Computed values

Crystal & Case & Theory & Remark & Result \\
\hline
Si(111) surface with each topmost Si atom bonded to one H atom & etch step (*Si)SiH3 + H(g) → *Si• + SiH4(g) (H• breaking the last Si-Si back bond), computational cell spanning 1.15 nm² in the surface plane & rev-vdW-DF2//r2SCAN+rVV10 & not checked against measurements & reaction energy (from the separated reactants to the separated products) -1.01 eV; reaction energy (from the separated reactants to the adsorbed products, before desorption) -1.24 eV; desorption energy of the gaseous product 0.22 eV \\
the reaction W(N(CH3)2)2* → W(CH3NCH2)(N(CH3)2)* + H* on Si-terminated tetragonal WSi2(112) & - & r2SCAN+rVV10//rev-vdW-DF2 & this method puts whole depositions too far uphill & reaction energy (each species adsorbed separately) -0.35 eV \\
conversion of cyclo[CH(SiCl$_{3}$)CHCHCHCH]* to cyclo[CH(SiCl$_{2}$)CHCHCHCH]* + Cl* over Si-terminated t-MoSi$_{2}$(112) (t = tetragonal) & - & RPBE//rev-vdW-DF2 & not checked against measurements; the surface itself rearranges & reaction energy (each species adsorbed separately) -0.55 eV \\
the reaction cyclo[CH2CH2CH2CHCH]* → cyclo[CH2CH2CHCHCH]* + H* on Ir(211) & - & r2SCAN+rVV10//rev-vdW-DF2 & not checked against measurements & reaction energy (each species adsorbed separately) -0.76 eV \\
amorphous WO3 with 4.1 OH per nm² (a model of tungsten's native oxide) & reaction O-H* + SiMe3(NMe2) → O-SiMe3* + HNMe2 (SiMe3(NMe2) = (dimethylamino)trimethylsilane), 1.46 nm² cell & r2SCAN+rVV10 & not checked against measurements; one patch of a glass that a learned potential made & reaction energy (from the separated reactants to the adsorbed products) -0.84 eV; reaction energy (from the separated reactants to the separated products) -0.72 eV; desorption energy of the gaseous product 0.13 eV \\
reaction SiF* + H* → HF* + Si* on Ru/Si-terminated CsCl-type RuSi(110) & - & r2SCAN+rVV10//rev-vdW-DF2 & not checked against measurements & reaction energy (each species adsorbed separately) 2.02 eV \\
the reaction CCHCH2CCCHCHC* → CCH2CHC* + CCHCHC* on Rh(211) & - & optB88-vdW//rev-vdW-DF2 & not checked against measurements & reaction energy (each species adsorbed separately) 0.00 eV \\
reaction MoH2Cp2* + H* → MoHCp2* + H2* on Mo(321) & - & r2SCAN+rVV10//rev-vdW-DF2 & this method puts whole depositions too far uphill & reaction energy (each species adsorbed separately) -0.01 eV \\
Al–Cl bond cleavage in adsorbed Al(N(CH$_{3}$)$_{2}$)Cl to give adsorbed Al(N(CH$_{3}$)$_{2}$) and Cl on Al/Sc-terminated Al$_{3}$Sc(111) & - & r2SCAN+rVV10//rev-vdW-DF2 & this method puts whole depositions too far uphill & reaction energy (each species adsorbed separately) 0.23 eV \\
CH$_{2}$C(C)O* → CH$_{2}$* + CCO* on Ru(10-11) & - & r2SCAN+rVV10//rev-vdW-DF2 & not checked against measurements & reaction energy (each species adsorbed separately) -0.20 eV \\
H-covered Si(001)-2×1, with one C atom in the nearest like top site that isn't bonded to the site & reaction H* + H* → H2(g) (recombinative desorption) at neighbouring atoms of two dimers in one row (Si-H and Si-H), cell cross-section 2.36 nm² parallel to the surface & RPBE//r2SCAN+rVV10 & not checked against measurements & reaction energy (to the separated products) 2.07 eV; reaction energy (to the adsorbed products, before desorption) 2.09 eV; desorption energy of the gaseous product -0.02 eV \\
the reaction MoF6* → MoF5* + F* on Si-terminated Mo3Si(110) & - & RPBE//rev-vdW-DF2 & this method puts whole depositions too far uphill & reaction energy (each species adsorbed separately) -0.77 eV \\
bare Cu(111) & reaction AcOH → C2H3O2* + H* (by C-H scission; AcOH = acetic acid), 0.88 nm² cell & optB88-vdW//r2SCAN+rVV10 & not checked against measurements & reaction energy (from the separated reactants to the adsorbed products) 0.25 eV \\
elementary step CH$_{3}$CHCH* + * → CH$_{2}$CHCH* + H* on C54-TiSi$_{2}$(111) with Si termination & - & r2SCAN+rVV10//rev-vdW-DF2 & not checked against measurements & reaction energy (each species adsorbed separately) 0.15 eV \\
non-crystalline SiO$_{2}$ carrying 4.1 Si-CH$_{3}$ moieties per nm² & etch step (*O)2Si(CH3)2 + HF(g) + HF(g) → (*O)SiF(CH3)2 + *OH + HF(g) (HF breaking the Si-O back bond, with a second HF as the proton's relay), Si site, starting coordination 2 O (1.64, 1.65 Å) + 2 C (1.84, 1.85 Å), rupture of the 1.65 Å bond, lateral cell area 1.45 nm² & RPBE//r2SCAN+rVV10 & not checked against measurements; may include the release of crowding strain; one patch of a glass that a learned potential made; one site of one small amorphous model & reaction energy (from the separated reactants to the separated products) -0.46 eV; reaction energy (from the separated reactants to the adsorbed products, before desorption) -0.33 eV \\
β-Si3N4(0001) with 6.0 NH2 and 6.0 NH per nm² & etch step (*N)SiF3 + H2O(g) + H2O(g) → *NH + H2O(g) + SiF3(OH)(g) (H2O breaking the last Si-N back bond, with a second H2O as the proton's relay; once the site has reacted with 2 HF; the site also has a dative bond), 1.50 nm² cell & r2SCAN+rVV10 & not checked against measurements; other bonds change too; the by-product is still bonded; the reference surface relaxed to a lower form & reaction energy (from the separated reactants to the adsorbed products, before desorption) -1.66 eV; desorption energy of both gaseous products 1.44 eV \\
phosphosilicate glass (PSG) with P:Si = 1:8 (Si$_{32}$P$_{4}$O$_{74}$ model) & reaction P-O + HCl → P-Cl + H-O of one molecule with one P-O bond, one representative 1.57 Å P–O bond in a 134° P–O–Si linkage, with 4 O ligands on the attacked P and 1 P and 1 Si on the leaving O & r2SCAN+rVV10 & this method missed its lab check on reaction energies; the glass is a bond-switching model & reaction energy (from the free gas and the empty glass, negative if favourable) 0.43 eV \\
C$_{2}$H$_{2}$(ads) → 2 CH(ads) on Ti$_{5}$Si$_{3}$(0001) with Si/Ti termination & - & optB88-vdW//rev-vdW-DF2 & not checked against measurements; the program warned about an electronic state & reaction energy (each species adsorbed separately) 0.41 eV \\
AlN(0001), with NH2 on three in four of the top Al atoms and NH3 on the rest & reaction N-H* + Ru(EtCp)(dmpd) → N-Ru(dmpd)* + EtCpH (Ru(EtCp)(dmpd) = (2,4-dimethylpentadienyl)(ethylcyclopentadienyl)ruthenium), 1.00 nm² cell & HSE06-D3(BJ)//r2SCAN+rVV10 & not checked against measurements; the polar slab has an unscreened field & reaction energy (from the separated reactants to the adsorbed products) 2.57 eV; reaction energy (from the separated reactants to the separated products) 3.79 eV; reaction energy (from the separated reactants to the separated products, with the surface annealed) 0.51 eV; desorption energy of the gaseous product 1.21 eV \\
clean (100)-oriented TiN surface & reaction MoF6 → MoF6* (between the inhibitors) at a full inhibitor layer of butanethiol (bound by BuSH → C4H9S* + ½ H2; 5.6 per nm²), less one molecule per cell,, cell footprint 1.78 nm² & optB88-vdW//r2SCAN+rVV10 & not checked against measurements; the inhibitors move aside, over an unknown barrier; the reference layer relaxed to a lower form & reaction energy (from the separated reactants to the adsorbed products) -2.96 eV \\
the reaction CH3C(C)CH* → CH3CC* + CH* on Al/Co-terminated CoAl(110) & - & r2SCAN+rVV10//rev-vdW-DF2 & not checked against measurements; the slab's lower magnetic state isn't used & reaction energy (each species adsorbed separately) -0.56 eV \\
loss of one F atom from adsorbed SiF$_{3}$ to the surface, forming SiF$_{2}$* and F*, on Si-terminated Mo$_{5}$Si$_{3}$(110) & - & RPBE//rev-vdW-DF2 & not checked against measurements & reaction energy (each species adsorbed separately) 0.12 eV \\
loss of one H atom from adsorbed CH$_{3}$C(CH$_{3}$)NCCH$_{3}$ to the surface, forming CH$_{3}$C(CH$_{2}$)NCCH$_{3}$* and H*, on Si-terminated CoSi$_{2}$(111) & - & optB88-vdW//rev-vdW-DF2 & not checked against measurements & reaction energy (each species adsorbed separately) 0.20 eV \\
the reaction Ni(CH2CHCH2)(Cp)* → Ni(CH2CHCH)(Cp)* + H* on Al/Ni-terminated NiAl(110) & - & r2SCAN+rVV10//rev-vdW-DF2 & this method puts whole depositions too far uphill & reaction energy (each species adsorbed separately) -1.22 eV \\
monoclinic ZrO$_{2}$(-111), hydroxylated (4.5 bridging OH per nm²) & reaction Ru(PhEt)(Et-chd) → Ru(PhEt)* + Et-chd (Ru(PhEt)(Et-chd) = (1-ethyl-1,4-cyclohexadiene)(ethylbenzene)ruthenium), cell footprint 1.33 nm² & HSE06-D3(BJ)//r2SCAN+rVV10 & not checked against measurements; a structure isn't fully relaxed & reaction energy (from the separated reactants to the adsorbed products) -0.72 eV; reaction energy (from the separated reactants to the separated products) -0.02 eV; reaction energy (from the separated reactants to the separated products, with the surface annealed) -0.21 eV; desorption energy of the gaseous product 0.70 eV \\
BHN(CH$_{3}$)$_{2}$* → N(CH$_{3}$)$_{2}$* + BH* on W(110) & - & r2SCAN+rVV10//rev-vdW-DF2 & not checked against measurements & reaction energy (each species adsorbed separately) 0.30 eV \\
loss of one Cl atom from adsorbed SiClN(CH$_{3}$)$_{2}$ to the surface, forming SiN(CH$_{3}$)$_{2}$* and Cl*, on Si-terminated NiSi$_{2}$(111) & - & rev-vdW-DF2 & not checked against measurements & reaction energy (each species adsorbed separately) -0.19 eV \\
amorphous HfO2 with 6.7 OH per nm² & reaction O-H* + Hf(MeCp)2Me(OMe) → O-Hf(MeCp)2Me* + MeOH (Hf(MeCp)2Me(OMe) = methoxo(methyl)bis(methylcyclopentadienyl)hafnium) at a full inhibitor layer of butylphosphonic acid (bound by BuPO3H2 + OH* → PC4H10O3* + H2O; 3.3 per nm²), 1.19 nm² cell & HSE06-D3(BJ)//r2SCAN+rVV10 & not checked against measurements; a spectator ligand has slipped on or left its metal; one patch of a glass that a learned potential made & reaction energy (from the separated reactants to the adsorbed products) 2.25 eV; reaction energy (from the separated reactants to the separated products) 1.81 eV \\
OH-terminated amorphous TiO$_{2}$ (4.1 OH nm⁻²) & reaction [C2H5O]* + Hf(NMe2)4 → NMe2* + [C2H5O]Hf(NMe2)3 (Hf(NMe2)4 = tetrakis(dimethylamido)hafnium) at a full inhibitor layer of ethanol (bound by EtOH + OH* → C2H5O* + H2O; 4.1 per nm²), cell footprint 1.46 nm² & optB88-vdW//r2SCAN+rVV10 & not checked against measurements; one patch of a glass that a learned potential made & reaction energy (from the separated reactants to the separated products) -0.08 eV \\
amorphous SiOCN (hydrogen content 11 at.%, cell composition Si$_{40}$O$_{40}$N$_{18}$C$_{10}$H$_{14}$) & reaction Si-C + H2O → Si-OH + H-C of one molecule with one Si-C bond, scission of one 1.98 Å bond chosen for its low-lying transition state, with 3 O and 1 C around the attacked silicon and 2 H and 2 Si around the leaving carbon, whose other bonds lie 101°, 102° and 140° from it & PBE0-D3(BJ) on r2SCAN+rVV10 geometries & the same calculation in r2SCAN+rVV10 missed its lab check on reaction energies; the glass is a bond-switching model & reaction energy (from the free gas and the empty glass, negative if favourable) -3.19 eV \\
surface step BH$_{2}$OC(CH$_{3}$)(CHC(CH$_{3}$)(O))* → BHOC(CH$_{3}$)(CHC(CH$_{3}$)(O))* + H* on the Co(0001) surface & - & optB88-vdW//rev-vdW-DF2 & not checked against measurements & reaction energy (each species adsorbed separately) -0.25 eV \\
amorphous silicon oxycarbide with 9% C and no H (modelled as Si42C10O64) & reaction Si-O + H2O → Si-OH + H-O of one molecule with one Si-O bond, at one 1.63 Å bond picked as typical, with the attacked Si bonded to 3 O and 1 C, and the leaving O to 2 Si at an angle of 139° to the bond & PBE0-D3(BJ) on r2SCAN+rVV10 geometries & the same calculation in r2SCAN+rVV10 missed its lab check on reaction energies; the glass is a bond-switching model; other bonds change too & reaction energy (from the free gas and the empty glass, negative if favourable) 0.37 eV \\